DFT results

According to r2SCAN+rVV10, C17H15BrN2O3 (P-1, #2) has a shortest C–Br bond length of 1.90 angstrom.
According to r²SCAN, SrNp2F11 (Ibam, #72) has a shortest Np–F bond length of 2.11 angstrom and a shortest Sr–F bond length of 2.51 angstrom.
According to r²SCAN, Mn5Pd10In4Sb (R-3m) has a shortest Mn–Pd bond length of 2.73 angstrom, a shortest Pd–In bond length of 2.76 angstrom and a shortest Pd–Sb bond length of 2.76 angstrom.
According to r²SCAN, Hf2ZnAl5 (Pbam, #55) has a shortest Zn–Al bond length of 2.83 angstrom and a shortest Hf–Al bond length of 2.85 angstrom.